We ran HSE06 on CrSeAt (Pmmn) and found that its calculated direct band gap is 0.75 eV.
When CuCdSi3As5 (C2221) is calculated with r²SCAN+rVV10, the calculated direct band gap is 0.21 eV.
We ran r²SCAN on SrLa2CuO5 (C2/m) and found that its calculated direct band gap is 1.10 eV.
When Mg3ScAlN4 (P21/c) is calculated with r²SCAN, the calculated direct band gap is 2.44 eV.
We ran r²SCAN+rVV10 on ZnSn2SiO5 (P21) and found that its calculated direct band gap is 1.44 eV.
We ran r²SCAN on Sr4CuO5 (P2/m) and found that its calculated direct band gap is 1.57 eV.
When ZnCr2ZrSe6 (P-3m1) is calculated with r²SCAN+rVV10, the calculated direct band gap is 1.03 eV.
We ran r²SCAN+rVV10 on YHfSnN3 (P21/m) and found that its calculated direct band gap is 1.91 eV.
We ran HSE06 on BeMoO4 (I-4) and found that its calculated direct band gap is 5.69 eV.
We ran HSE06 on SrZrO3 (R-3) and found that its calculated direct band gap is 6.39 eV.
We ran HSE06 on CuNi3O4 (Cmmm) and found that its calculated direct band gap is 3.10 eV, its D_calc is 6.81 g/cm^3 and its energy relative to the most stable decomposition products is 38 meV/atom.
We ran HSE06 on CsBiTe2 (R-3m) and found that its calculated direct band gap is 1.85 eV and its calculated E_g (with SOC) is 0.79 eV.